Computed values

Task: estimate the r2SCAN+rVV10 result for C24H32N10O10Zn in P-1.
Answer: hull distance 154 meV atom⁻¹, energy of cohesion 4.78 eV per atom and ρ 1.65 g/cm^3

Q: What does r2SCAN+rVV10 give for AtTe in C2/m?
A: The hull distance is 0.0 meV atom⁻¹, the ρ is 6.92 g/cm^3 and the formation energy with SOC is -0.011 eV per atom.